Computed values

1. Nb2Re [#164], (0001) facet: r2SCAN meta-GGA E_vac − EF 3.6 eV
2. Sc2RuGa [Fm-3m], (111) surface: r2SCAN meta-GGA E_vac − EF 3.7 eV
3. Cr5B4 [#131], (110) facet: r2SCAN meta-GGA E_vac − EF 5.1 eV
4. TiTa6Fe6 [#166], (01-15) facet: r2SCAN meta-GGA E_vac − EF 4.0 eV
5. Ca2Sn5Te8 [P4/mmm], (001) surface: r2SCAN meta-GGA E_vac − EF 5.1 eV
6. La2Th3Ge3C [#193], (10-12) facet: r2SCAN meta-GGA E_vac − EF 3.0 eV
7. CsIr2B2 [Fddd], (110) surface: r2SCAN+rVV10 E_vac − EF 3.1 eV
8. Mo4NiC2 [I4/mmm], (001) surface, no spin: r2SCAN meta-GGA E_vac − EF 4.0 eV
9. Nb3GaSi5 [#5], (201) facet: r2SCAN meta-GGA E_vac − EF 4.3 eV
10. Ba3Sr4Ge13 [P21/m], (001) surface: r2SCAN meta-GGA E_vac − EF 1.6 eV
11. InSn4Te2 [R-3m], (0001) surface: r2SCAN meta-GGA E_vac − EF 4.3 eV
12. PtTe [#166], (0001) facet: r2SCAN+rVV10 E_vac − EF 4.8 eV
13. Nb10Ge7 [P-31m], (2-1-12) surface: r2SCAN meta-GGA E_vac − EF 4.2 eV
14. Cs5Sc4O8 [#65], (010) facet: r2SCAN+rVV10 E_vac − EF 2.3 eV
15. Ta3Re3N [#227], (100) facet: r2SCAN meta-GGA E_vac − EF 3.9 eV
16. LiNiAl2 [#123], (102) facet, no spin: r2SCAN meta-GGA E_vac − EF 4.2 eV